Q: What does PBEsol (partly with r2SCAN force constants) + T-matrix and Boltzmann transport give for a Ge dopant on a Zn site (GeZn) in rhombohedral indium gallium zinc oxide [R3m, no. 160] (ordered model, charge +2, no free-carrier scattering, 1e20 defects/cm³) (remark: the same calculation in r2SCAN missed its lab check on dopants that give free carriers; the defect's scattering is probably a little low; the real, disordered material conducts heat much less well)?
A: The average rate of phonon scattering by defects at 0.5 THz is 0.030 ns⁻¹, the average rate of phonon scattering by defects at 1 THz is 0.52 ns⁻¹, the average rate of phonon scattering by defects at 1.5 THz is 3.4 ns⁻¹, the average rate of phonon scattering by defects at 2 THz is 27 ns⁻¹, the average rate of phonon scattering by defects at 3 THz is 32 ns⁻¹ and the average rate of phonon scattering by defects at 4 THz is 58 ns⁻¹.

Task: estimate the HSE06 (partly with r2SCAN force constants) + T-matrix and Boltzmann transport result for Zn at an interstitial site (Zn_i) in 3C-silicon carbide (charge +2, no free-carrier scattering, 1e20 defects/cm³) (remark: the same calculation in r2SCAN missed its lab check on dopants that give free carriers; the defect's scattering is probably a little low).
Answer: average rate of phonon scattering by defects at 2 THz 0.57 ns⁻¹, average rate of phonon scattering by defects at 3 THz 4.5 ns⁻¹, average rate of phonon scattering by defects at 4 THz 31 ns⁻¹, average rate of phonon scattering by defects at 6 THz 290 ns⁻¹, average rate of phonon scattering by defects at 8 THz 100 ns⁻¹ and average rate of phonon scattering by defects at 12 THz 140 ns⁻¹

Task: estimate the PBEsol (partly with r2SCAN force constants) + T-matrix and Boltzmann transport result for Zn on Ge's site in diamond-cubic Ge [Fd-3m] (charge -2, no free-carrier scattering, 1e20 defects/cm³) (remark: the same calculation in r2SCAN missed its lab check on dopants that give free carriers; the host's gap nearly or wholly closes in this functional; sensitive to a small gap between the defect's levels).
Answer: average rate of phonon scattering by defects at 0.5 THz 0.039 ns⁻¹, average rate of phonon scattering by defects at 1 THz 0.75 ns⁻¹, average rate of phonon scattering by defects at 1.5 THz 9.2 ns⁻¹, average rate of phonon scattering by defects at 2 THz 62 ns⁻¹, average rate of phonon scattering by defects at 3 THz 38 ns⁻¹ and average rate of phonon scattering by defects at 4 THz 2.5 ns⁻¹

Q: What does PBEsol (partly with r2SCAN force constants) + T-matrix and Boltzmann transport give for Mg on C's site in C [Fd-3m] (charge +1, 3 unpaired electrons, no free-carrier scattering, 1e20 defects/cm³) (remark: the same calculation in r2SCAN missed its lab check on dopants that give free carriers; leaves out scattering by the defect's spin or reorientation; from a small supercell, whose images affect the defect strongly)?
A: The average rate of phonon scattering by defects at 4 THz is 1.8 ns⁻¹, the average rate of phonon scattering by defects at 6 THz is 260 ns⁻¹, the average rate of phonon scattering by defects at 8 THz is 110 ns⁻¹, the average rate of phonon scattering by defects at 12 THz is 59 ns⁻¹, the average rate of phonon scattering by defects at 16 THz is 130 ns⁻¹ and the average rate of phonon scattering by defects at 24 THz is 110 ns⁻¹.